Computed values

Compound  Symmetry  Case  Theory  Remark  Result
γ2-Mn5Al8  R3m  Ag substituting for Mn (next to 6 Al and 6 Mn), 1 in 10  DFT (r2SCAN)  -  lattice parameter a 12.99 Å; c-axis length 7.891 Å; average nearest-neighbor distance at the 12-coordinate dopant site 2.805 Å; relative change in mean atomic volume 3.106 %
orthorhombic Mo3 Nb4 Rh1  Pmmm, orthorhombic  Mn substitutional on Mo (Mn_Mo) (14-fold site), 1 out of 12  DFT (PBEsol)  -  density of states within about 0.4 eV of the Fermi energy 0.681 states/eV per atom
monoclinic As4 Si2 Sr3  C2/c, monoclinic  -  DFT (PBEsol)  -  formation energy per atom -0.8 eV atom⁻¹
tetragonal Ir3 Ru1 Sc4  I4/mmm, tetragonal  Hf substitutional on Sc (Hf_Sc), 1 out of 16  N12  doubtful: it includes the strain energy of another functional's geometry  ΔE_sub -0.5 eV
tetragonal Ag2 Si1 Te4 Zn1  I4̄2m, tetragonal  neutral missing Te atom (v_Te), supercell size: 32 atoms, reference: pure elements  DFT (r2SCAN)  -  defect formation energy 2.1 eV
tetragonal ordered Mg₀.₆Hg₀.₄Se  I4̄m2, tetragonal  -  r²SCAN+rVV10  -  me* 0.14 mₑ
(001) orthorhombic Ir2 Ni1 surface  Pnma, orthorhombic  film 3.9 angstroms in thickness  HISS  -  calculated E_gap 0.0 eV
Cd2Zn2Se3Te  R3m  Cu substituting for Cd (site 1 of 2), 1 in 8  DFT (LDA)  doubtful: it includes the strain energy of another functional's geometry  ΔE_sub 1.2 eV
Cu1 Mo1 Zr2  -  (110) thin film, roughly 7 Å in thickness, outermost Cu sites occupied by Au  DFT (PBEsol)  -  vacuum work function 4.3 eV
CoAuCuSn3  P-3m1  -  PET-OMat-S (machine-learned potential)  -  minimum optical phonon frequency ω_min at the Γ point (imaginary modes negative) 42.11 cm^-1
tetragonal ordered CdSe₀.₇₅Te₀.₂₅  P4̄m2, tetragonal  Bi substitutional on Se (Bi_Se) (site 2 of 2), 1 out of 12  hybrid DFT (HSE06)  -  calculated electronic gap between occupied and empty levels 0.000 eV
ScPS4  -  sheet  hybrid DFT (HSE06)  -  VBM depth below vacuum 7.2 eV